Computed values

Crystal, System, Theory, Remark, Result
HCO adsorbed on Rh(211) precovered with 1.7 (Cp) per nm², 1.78 nm² cell, rev-vdW-DF2, the search may have missed a lower arrangement of the layer, "shortest interfacial C–Rh bond, adsorbate C to surface Rh 1.91 angstrom; shortest interfacial O–Rh bond, adsorbate O to surface Rh 2.13 angstrom; C-H bond length of the adsorbed species 1.11 angstrom; C-O bond length of the adsorbed species 1.26 angstrom"
hydroxyl-terminated α-Al₂O₃(0001) at a bridging OH coverage of 15.3 nm⁻², "O atom (in C5CrO5; bonded to C; 2.7 Å above the adsorbate-free surface's top heavy atom; one of 4 alike) of the adsorbed product of the step Cr(CO)6 → Cr(CO)5* + CO, coverage 0.73 per nm²", HSE06 ΔSCF on r2SCAN+rVV10 geometries, not checked against measurements; the product may have lower forms, O 1s binding energy shift relative to O bonded to C in gas-phase Cr(CO)₆ -2.04 eV
"CH₃NCH₂/Al₃Ta(110) (Al-terminated, Al precoverage 17.2 nm⁻²)", 1.4 nm² cell, rev-vdW-DF2, the surface itself rearranges, work-function difference between the surface with and without the adsorbate -0.28 eV; largest harmonic frequency of the adsorbed species 2984 cm⁻¹
amorphous In-Ga-Zn oxide (In:Ga:Zn = 3:1:1), "In atom (neighbours O at 2.14, 2.16, 2.20, 2.21, 2.26 and 2.27 Å; nearest metal In at 3.04 Å; 3.78 Å from the defect) at an O vacancy holding one H (charge 0; as H on metal; the missing O was bonded to 3 In; nearest metals In at 2.0 Å, In at 2.1 Å, In at 2.1 Å, Ga at 3.5 Å and In at 3.8 Å)", HSE06 on r2SCAN geometries, a learned potential made the glass; it may ionize in a larger cell; this form is never the stable one in HSE06, atomic s spin population ρs in the PAW sphere 0.004 electrons; on-site p spin magnetisation within the PAW radius 0.001 electrons; local d spin magnetization in the PAW sphere 0.001 electrons
P vacancy point defect near the junction of InP(001) and In₀.₅Ga₀.₅As lattice-coherent with it in the plane, "5.2 Å into the InP from interface 1, at a site bonded to 4 In", TASK, one site in one model; a metastable level in HSE06; the same calculation in HSE06 missed its lab check, "Et − Ev (+1/0), In₀.₅Ga₀.₅As 0.54 eV; Et − Ev (0/-1), In₀.₅Ga₀.₅As 0.36 eV"
amorphous In-Zn oxide (In:Zn = 1:2), "O atom (bonded to 1 In and 3 Zn; 3.28 Å from the defect) at an O vacancy holding one H (charge -1; as H on metal; the missing O was bonded to 5 Zn; nearest metals Zn at 1.8 Å, Zn at 1.9 Å, Zn at 2.1 Å, Zn at 2.2 Å and Zn at 2.3 Å)", r2SCAN, "not checked against measurements; a learned potential made the glass; it may ionize in a larger cell; metals trap two of the electrons, and in HSE06 such forms are almost never as stable as charge +1; without the cell's charged background, about 0.2 eV higher per unit of positive charge; with the core hole its sign may differ", initial-state O 1s core-level binding energy shift relative to the O average in the defect-free film -0.39 eV; initial-state O 1s core-level binding energy shift relative to the same atom in the defect-free structure 0.08 eV
•N≡Ga3 center near the SiO₂ interface with polar Al₀.₂₅Ga₀.₇₅N surfaces, "0.9 Å into the Al0.25Ga0.75N from interface 2, the N face, (000-1), of Al0.25Ga0.75N against SiO2, total charge 0, reaction: N-H + H′2 → N-H′ + HH′", r2SCAN, one path at one site in one model; not checked against measurements, reactant-state energy measured from the neutral passivated site and a gas-phase H₂ molecule at infinite separation -0.04 eV; relative energy of the transition structure (zero: neutral passivated defect alone + gaseous H₂) 2.45 eV; ΔE of the final state (reference: passivated site alone at q = 0 and free H₂) -0.04 eV
[Sn(C₆H₅O₇)(OH)₂(H₂O)]− in water, "octahedral, singlet, ligand bound by 1 alcohol O and 2 carboxyl O, protonated at carboxyl O; ligand, in any protonation state: citrate", ωB97M-V/SMD//B3LYP-D4 with no outer waters, -, "bond order (Wiberg) of Sn with the ligand's alcohol O 0.49; min. WBI, Sn–O(ligand carboxyl) 0.39; maximum Sn–O(carboxyl) Wiberg bond index (WBI) 0.41; lowest Sn–OH Wiberg bond index 0.63; max. WBI(Sn–OH) 0.64; Wiberg bond index for Sn–O(aqua) 0.28"